Computed values

r2SCAN meta-GGA predicts that the (110) Mn2Au3Al surface [No. 99] (4.8-Å-thick slab) has an average distance from each atom to its closest neighbor of 2.693 Å, a film thickness (nucleus to nucleus) of 2.670 Å and a minimum nearest-neighbour distance of 2.668 Å.

r2SCAN meta-GGA predicts that the (110) surface of CaAuZn3 [Cmcm] (20.5 Å film) has an average distance from each atom to its closest neighbor of 2.649 Å, a film thickness (nucleus to nucleus) of 18.66 Å and a minimum nearest-neighbour distance of 2.509 Å.

r2SCAN meta-GGA predicts that the (110) NiCuZnAl surface [No. 216] (8.2-Å-thick slab) has an average distance from each atom to its closest neighbor of 2.458 Å, a film thickness (nucleus to nucleus) of 6.314 Å and a minimum nearest-neighbour distance of 2.408 Å.

r2SCAN meta-GGA gives the (010) ordered NiGe0.5Si0.5 surface [No. 26] (5.6-Å-thick slab) an average distance from each atom to its closest neighbor of 2.259 Å, a film thickness (nucleus to nucleus) of 4.260 Å and a minimum nearest-neighbour distance of 2.210 Å.

r²SCAN+D3(BJ) gives a 2D form of Zr2TaTe6 [No. 12] (2 monolayers) an average distance from each atom to its closest neighbor of 2.847 Å, a thickness t measured between outermost atomic centres of 10.46 Å and an average layer spacing d_avg of 6.788 Å.

GGA-PBEsol predicts that a (001) film of ScPdGa (about 8 Å thick, with Al for the outermost Ga) has an average distance from each atom to its closest neighbor of 2.555 Å, a thickness t measured between outermost atomic centres of 6.425 Å and a distance from a substituent to the closest unsubstituted atom of the slab of 2.455 Å.

HSE06 hybrid DFT gives the (110) ordered Mg0.5Hg0.5Te surface [No. 122] (9.1-Å-thick slab) an average distance from each atom to its closest neighbor of 2.759 Å, a film thickness (nucleus to nucleus) of 7.428 Å and a minimum nearest-neighbour distance of 2.736 Å.

r2SCAN meta-GGA predicts that the (11-20) surface of Hg3ZnTe4 [R3m] (11.3 Å film) has an average distance from each atom to its closest neighbor of 2.732 Å, a film thickness (nucleus to nucleus) of 9.798 Å and a minimum nearest-neighbour distance of 2.593 Å.